Simulation summary

Ca6InO8 in Fm-3m, neutral Kr interstitial, 30-atom cell, from the pure elements by GGA-PBEsol → energy of formation 1.57 eV
I6KNa2Sc in R3, point defect V_I⁰ (site 1 of 2), 30-atom cell, from the pure elements by r2SCAN+D3(BJ) (remark: doubtful: it includes the strain energy of another functional's geometry) → energy of formation 3.20 eV
La3O12Ti4 in Amm2, point defect Ti_La⁰ (site 2 of 3), 38-atom cell, from the pure elements by SevenNet-l3i5 (machine-learned potential) → energy of formation 3.59 eV
AlGaIn2P4 in Amm2, point defect Ga_i⁰, 32-atom cell, from the pure elements by r²SCAN → energy of formation 3.76 eV
Cu2HfPd5 in C2/m, point defect V_Cu⁰, 32-atom cell, from the pure elements by optPBE-vdW (remark: doubtful: it includes the strain energy of another functional's geometry) → energy of formation 0.79 eV
TiSnS4 in P3m1, neutral Ti vacancy (site 2 of 2), 36-atom cell, from the pure elements by r2SCAN+D3(BJ) → energy of formation 5.54 eV
Pt2ScSrZn in I-4m2, point defect Pt_i⁰, 25-atom cell, from the pure elements by GGA-PBEsol → energy of formation 0.99 eV
CaIn9La2 in P4/mmm, point defect V_In⁰ (site 2 of 4), 24-atom cell, from the pure elements by GGA-PBEsol → energy of formation 1.52 eV
ordered Mg0.75Cd0.25Se in P-43m, point defect V_Se⁰, 32-atom cell, from the pure elements by r²SCAN → energy of formation 3.90 eV
F3HgNa in R3c, point defect V_Na⁰, 40-atom cell, from the pure elements by vdW-DF3-opt2 (remark: doubtful: it includes the strain energy of another functional's geometry) → energy of formation 5.79 eV
AgAlCaY in F-43m, point defect V_Ag⁰, 32-atom cell, from the pure elements by r2SCAN-L (remark: doubtful: it includes the strain energy of another functional's geometry) → energy of formation 1.03 eV
IrRu2Si3 in P4/mmm, point defect V_Ru⁰, 24-atom cell, from the pure elements by BEEF-vdW → energy of formation 1.69 eV
Mo3Cr2N5 in P-6m2, neutral C interstitial, 40-atom cell, from the pure elements by r²SCAN (remark: doubtful) → energy of formation 3.89 eV
Ca2Rh3NiGa4 in P-4m2, neutral Rh-on-Ga antisite (site 3 of 3), 30-atom cell, from the pure elements by HSE (remark: doubtful: it includes the strain energy of another functional's geometry) → energy of formation 2.16 eV
Ba4LaO12Sn3 in Im-3m, point defect V_O⁰ (next to 1 Sn), 40-atom cell, from the pure elements by SevenNet-0 (machine-learned potential) → energy of formation 1.04 eV
N3Sr3V in Cmcm, point defect N_i⁰, 28-atom cell, from the pure elements by SevenNet-0 (machine-learned potential) → energy of formation -1.41 eV
Sn3S2Se4, neutral Se-on-Sn antisite (next to 4 S and 2 Se) in a sheet, 27-atom cell, from the pure elements by LAK (remark: doubtful: it includes the strain energy of another functional's geometry) → energy of formation 2.60 eV
RbKSb2S4 in C2, neutral Rb vacancy, 32-atom cell, from the pure elements by r²SCAN → energy of formation 3.66 eV
ordered Ba0.5Ca0.5Au in Fm-3m, point defect Ca_Ba⁰, 32-atom cell, from the pure elements by GGA-PBEsol → energy of formation -0.33 eV
Al2As3Ga4P3 in Pm, point defect Al_As⁰ (site 1 of 3), 24-atom cell, from the pure elements by DFT-LDA (remark: doubtful: it includes the strain energy of another functional's geometry) → energy of formation 3.20 eV
S3SeSnTi in P3m1, point defect V_S⁰ (site 2 of 6), 36-atom cell, from the pure elements by SevenNet-l3i5+D3(BJ) (machine-learned potential) → energy of formation 1.58 eV
Al2Ga3In3P8 in P-4, point defect V_Al⁰ (site 2 of 2), 32-atom cell, from the pure elements by AM05 (remark: doubtful: it includes the strain energy of another functional's geometry) → energy of formation 4.65 eV
Hf2Ta3Ge4 in P21/c, neutral Ta-on-Ge antisite (next to 1 Ge, 3 Hf and 5 Ta), 36-atom cell, from the pure elements by HSE (remark: doubtful: it includes the strain energy of another functional's geometry) → energy of formation 3.41 eV
F6LiTc in Fm-3m, point defect V_F⁰, 32-atom cell, from the pure elements by PET-MAD-S 1.6 (machine-learned potential) → energy of formation 3.78 eV